Calculated properties

formula  system  functional  mean separation of the defect's carbon atom from 3 neighbouring carbon atoms [Å]
4H-silicon carbide  chlorine–carbon defect pair (Cl_C–C_Si), 4H polytype, charge 0, Cs symmetry  PBEsol at r2SCAN's lattice  1.580